{"formula": "Mg2Ag3Ga", "sg": "P2/m, #10", "xc": "r2SCAN", "C11 [GPa]": 133, "C12 [GPa]": 70.8, "C13 [GPa]": 27.6, "C22 [GPa]": 82.0, "C23 [GPa]": 69.4, "C33 [GPa]": 121}
{"formula": "ZrNiRhIr", "sg": "Pmmm, #47", "xc": "r2SCAN", "C44 [GPa]": 146, "C55 [GPa]": 140, "C66 [GPa]": 131}
{"formula": "Mo2NiP", "sg": "C2/m", "xc": "r2SCAN", "C44 [GPa]": 108, "C55 [GPa]": 106, "C66 [GPa]": 86.2, "C15 [GPa]": -26.0, "C25 [GPa]": 23.4, "C35 [GPa]": -18.0}
{"formula": "Y3RhIr2Zn3", "sg": "P-62m", "xc": "r2SCAN", "C11 [GPa]": 161, "C12 [GPa]": 85.1, "C13 [GPa]": 103, "C33 [GPa]": 156, "C44 [GPa]": 54.0}
{"formula": "GeS", "sg": "I4/m, #87", "xc": "r2SCAN+rVV10", "C11 [GPa]": 42.2, "C12 [GPa]": 1.0, "C13 [GPa]": 10.2, "C33 [GPa]": 94.0, "C44 [GPa]": 5.7, "C66 [GPa]": 6.4}
{"formula": "SrMgAg2Ge", "sg": "Imm2, #44", "xc": "r2SCAN", "C11 [GPa]": 72.2, "C12 [GPa]": 26.1, "C13 [GPa]": 53.3, "C22 [GPa]": 96.7, "C23 [GPa]": 44.9, "C33 [GPa]": 76.6}
{"formula": "La2Pt6Sn", "sg": "C2/m, #12", "xc": "r2SCAN", "C11 [GPa]": 215, "C12 [GPa]": 111, "C13 [GPa]": 114, "C22 [GPa]": 228, "C23 [GPa]": 122, "C33 [GPa]": 205}
{"formula": "Sc5Sn2Si2", "sg": "Cmce, #64", "xc": "r2SCAN", "C11 [GPa]": 164, "C12 [GPa]": 42.2, "C13 [GPa]": 40.2, "C22 [GPa]": 144, "C23 [GPa]": 45.5, "C33 [GPa]": 145}